formula  symmetry  case  functional  remark  result  experiment
monoclinic Ca3Tl3SeS2Cl3  Cm, No. 8  uniaxial strain ε = +1% along [100]  rVV10  -  energy relative to the unstrained cell 0.360 meV/atom; uniaxial stress, positive in tension 0.400 GPa  -
tetragonal Ti4RhAu  P4/mmm, No. 123  -  DFT (r2SCAN)  -  formation energy -0.52 eV/atom  -
tetragonal RuMo5Al2  P-4m2, No. 115  -  DFT-PBEsol  -  lowest optical phonon at the zone centre (negative if imaginary) 137.4 cm⁻¹; resistivity from phonons at 300 K (in the basal plane) 20.02 μΩ cm; resistivity from phonons at 300 K (along c) 19.40 μΩ cm; electron-phonon coupling constant λ 0.389; electrons' mean free path at 300 K 5.987 nm  -
LiZrPdIn  F-43m  -  SevenNet-l3i5 (machine-learned potential)  -  formation energy -0.56 eV/atom  -
monoclinic Gd3GaO6  Cm, No. 8  -  SevenNet-0 (machine-learned potential)  -  elastic Debye temperature 290.6 K  -
tetragonal WPtCd  P4/nmm, No. 129  (001)-plane biaxial strain: -3%  DFT (r2SCAN)  -  lattice constant a 2.716 Å; lattice constant c 13.27 Å; density 16.67 g/cm³; mean distance to the nearest neighbour 2.716 Å; shortest distance from Cd to its first shell of neighbours 2.716 Å; longest distance from Cd to its first shell of neighbours 3.294 Å  -
trigonal BaMgAu2V2O8  P-3, No. 147  -  r²SCAN+D3(BJ)-ATM  -  hole mass (harmonic mean over directions) 1.415 m_e  -
monoclinic Hg3ZnTe4  Pm, No. 6  uniaxial strain ε = -1.2% along [100]  DFT (r2SCAN)  without LO-TO splitting  highest zone-center phonon 170 cm-1  -
zinc-blende SiGe  -  [001], [110] shear strain component = +2.4%  DFT-PBEsol  -  lowest optical phonon at the zone centre (negative if imaginary) 402.0 cm⁻¹; mean lattice thermal conductivity at 300 K 106.3 W/(m K); mean lattice thermal conductivity at 300 K with a single isotope of each element 145.5 W/(m K)  -
ZrAgInAl  Pmmm  -  WC  -  density of states within about 0.2 eV of the Fermi level 0.369 states/eV per atom; mean Fermi velocity 5.793 10⁵ m/s  -
tetragonal MgAu2Al  P4/mmm, No. 123  -  DFT (r2SCAN)  -  formation energy -0.48 eV/atom  -
orthorhombic Ti3CN2  Immm, No. 71  -  DFT-PBEsol  -  lowest optical phonon at the zone centre (negative if imaginary) 252.4 cm⁻¹; electron-phonon coupling constant λ 0.514; electrons' mean free path at 300 K 6.147 nm  -
tetragonal Ni2AuZn3  P4/mmm, No. 123  -  optB88-vdW  -  density of states within about 0.2 eV of the Fermi level 0.415 states/eV per atom  -
trigonal ZrMoWO8  P3m1, No. 156  -  MS-B86bl  doubtful: it includes the strain energy of another functional's geometry  energy of mixing from ZrMo2O8 and ZrW2O8 in the P-3m1 structure -0.190 meV/atom  -
Sn5Ge2Si3  Imm2  -1.6% biaxial strain in the (100) plane  GFN1-xTB (tight binding)  -  volume 27.3 Å³/atom  -
tetragonal Ti2W2N3  I4/mmm, No. 139  -  PET-OMat-S (machine-learned potential)  -  shear modulus (Hill average) 170.9 GPa; Young's modulus (Hill average) 431.8 GPa; elastic constant C11 607.3 GPa; elastic constant C12 125.6 GPa; elastic constant C13 154.4 GPa; elastic constant C33 656.9 GPa  -
trigonal SnTiS2Se2  P3m1, No. 156  -  TPSSh  -  calculated smallest direct gap 0.745 eV  -
tetragonal Ba2RuSnO6  P4/mmm, No. 123  -  DFT (LDA)  doubtful  magnetic moment 0.00 μB/atom  -
rhombohedral Ga2Al2BSb5  R3m, No. 160  -  PET-OMat-S (machine-learned potential)  -  volume 27.8 Å³/atom  -
monoclinic ScInAl2N4  Cm, No. 8  -  DFT-PBEsol  -  formation energy -1.00 eV/atom  -
Ru2GaP  P4/mmm  on the lattice of Ru2AlP  DFT (r2SCAN)  -  resistivity at 300 K 6.2 μΩ cm  -
chalcopyrite AgGaS2  I-42d  -3% biaxial strain in the (001) plane  LDA+SOC  -  calculated smallest direct gap 0.880 eV  unstrained AgGaS2 (chalcopyrite, I-42d): band gap = 2.75 eV
AuIn5  P4/mmm  -  hybrid DFT (HSE06)  -  density of states within about 0.2 eV of the Fermi level 0.384 states/eV per atom  -
CrB-type NiB  -  -  DFT-PBEsol  -  transverse speed of sound in a polycrystal 4.009 km/s; elastic Debye temperature 672.4 K  -
MgSe  R3m  -  DFT (r2SCAN)  without LO-TO splitting  highest zone-center phonon 318 cm-1  -
orthorhombic YZn2Ga  Amm2, No. 38  -  DFT (r2SCAN)  -  lattice constant a 6.505 Å; lattice constant b 4.395 Å; lattice constant c 10.18 Å; density 6.606 g/cm³; mean distance to the nearest neighbour 2.664 Å  -
orthorhombic Zr2AuAg  Cmmm, No. 65  -  PET-OMat-S (machine-learned potential)  without LO-TO splitting  highest zone-center phonon 197 cm-1  -
tetragonal MnCo5As  P4/mmm, No. 123  -  hybrid DFT (HSE06)  -  density of states within about 0.2 eV of the Fermi level 0.403 states/eV per atom; spin polarisation near the Fermi level -30.37 %; largest spin moment on one atom 4.015 μB  -
cubic La4O  Pm-3m, No. 221  -  DFT-PBEsol  -  formation energy -1.17 eV/atom  -
In4PAsSb2  R3m  -  MACE-MPA-0+D3(BJ) (machine-learned potential)  -  elastic constant C44 15.28 GPa; Poisson's ratio (Hill average) 0.344; Vickers hardness (empirical estimate) 2.671 GPa; longitudinal speed of sound in a polycrystal 3.692 km/s; transverse speed of sound in a polycrystal 1.802 km/s; elastic Debye temperature 192.2 K  -
layered LiMoO2  R-3m, No. 166  at a pressure of 2 GPa  HSE12s  -  volume 8.6 Å³/atom  -
AlTlSb2  I-42d  -  DFT-PBEsol  -  lowest optical phonon at the zone centre (negative if imaginary) 29.93 cm⁻¹  -